Gd₃Sb₅O₁₂ in I-43m by r²SCAN → √⟨u²⟩ per Cartesian component for Gd at 298 K 0.080 angstrom, √⟨u²⟩ per Cartesian component for Sb at 298 K 0.078 angstrom, √⟨u²⟩ per Cartesian component for O at 298 K 0.095 angstrom
CsBeF₃ in Pnma by r²SCAN → averaged Cs self-IFC 36 N/m, averaged Be self-IFC 301 N/m, averaged F self-IFC 139 N/m
Ag₂MgF₄ in I4/mmm by r²SCAN (remark: has imaginary modes; without LO-TO splitting) → highest optical phonon frequency at Γ 576 cm-1
NaO₃ (sodium ozonide) in Imm2 by r2SCAN and HSE06 → C44 15.0 GPa, C55 8.0 GPa, C66 10.8 GPa
Ba₂Ca₂SbAsO in I4mm, calculated at 600 K by r2SCAN+rVV10 → phonon frequency below which 50% of the heat is carried for a grain size of 100 nm 53 cm-1, phonon frequency below which 90% of the heat is carried for a grain size of 100 nm 212 cm-1
Cu₃AsSe₂S₂ in C2 by r2SCAN + SOC (remark: The undoped crystal's own electrons and holes change the coefficient by 10 μV/K or more up to 10²¹ per cm³ at 300 K, up to 10²¹ at 600 K and up to 10²¹ at 900 K, and the second set's often at heavier doping and lower temperature too. Those values hang on the overlap, and on giving electrons and holes the same relaxation time. r2SCAN can close a real gap. HSE06 gives these bands a gap of 0.21 eV) → undoped Seebeck coefficient α at 300 K (scattering rate ∝ DOS) 4 μV/K, undoped Seebeck coefficient α at 600 K (scattering rate ∝ DOS) 8 μV/K, undoped Seebeck coefficient α at 900 K (scattering rate ∝ DOS) 11 μV/K
CaTi(PO₄)₂ in C2/m, free carriers (electrons) by r2SCAN + SOC → thermoelectric power (TEP) at 900 K with doping of 1e+18 per cubic centimetre -799 μV/K, thermoelectric power (TEP) at 900 K with doping of 1e+19 per cubic centimetre -601 μV/K, thermoelectric power (TEP) at 900 K with doping of 1e+20 per cubic centimetre -402 μV/K, thermoelectric power (TEP) at 900 K with doping of 1e+21 per cubic centimetre -200 μV/K
pre-perovskite lead titanate, calculated at 300 K by r²SCAN → median phonon mean free path for heat conduction 4.3 nm, median phonon group velocity (heat-carrying modes) 1.8 km/s, median phonon lifetime (heat-carrying modes) 3.1 ps
RbClO4 in Pnma, electrons by r2SCAN + SOC → thermoelectric power (TEP) at 600 K with doping of 1e+18 per cubic centimetre -511 μV/K, thermoelectric power (TEP) at 600 K with doping of 1e+19 per cubic centimetre -315 μV/K, thermoelectric power (TEP) at 600 K with doping of 1e+20 per cubic centimetre -137 μV/K
Ti2Ru3As2 in R3m by HSE06 + SOC → equilibrium electron-hole pair density of the undoped crystal at 600 K 1.2e+16 cm⁻³, equilibrium electron-hole pair density of the undoped crystal at 900 K 5.2e+17 cm⁻³
Ba2NbVO6 in I4/mmm by r2SCAN+U → u_rms of O along c at 298 K 0.077 angstrom, 298 K rms displacement ⟨u_⊥c²⟩^(1/2) of oxygen atoms 0.077 angstrom
rock-salt gallium nitride in Fm-3m, hole carriers by r2SCAN + SOC (remark: The undoped crystal's own electrons and holes change the coefficient by 10 μV/K or more up to 10¹⁸ per cm³ at 900 K, and the second set's often at heavier doping and lower temperature too. Those values hang on the gap, and on giving electrons and holes the same relaxation time. r2SCAN usually makes a gap too narrow. HSE06 gives these bands a gap of 1.90 eV) → thermoelectric power (TEP) at 900 K with doping of 1e+18 per cubic centimetre 735 μV/K, thermoelectric power (TEP) at 900 K with doping of 1e+19 per cubic centimetre 666 μV/K, thermoelectric power (TEP) at 900 K with doping of 1e+20 per cubic centimetre 469 μV/K, thermoelectric power (TEP) at 900 K with doping of 1e+21 per cubic centimetre 274 μV/K